At the r2SCAN+rVV10 level, the etch step (*O)3SiF + HCl(g) + NH3(g) → (*O)2SiClF + *OH + NH3(g) (HCl breaking the Si-O back bond, with NH3 as the proton's relay) on α-cristobalite SiO<sub>2</sub>(101) surface with 4.9 single silanols/nm² (computational cell spanning 1.63 nm² in the surface plane) (remark: not checked against measurements; a proton is already shared or passed in the adsorbed state) shows a co-adsorption energy of both molecules before reaction (negative if bound) of -1.99 eV.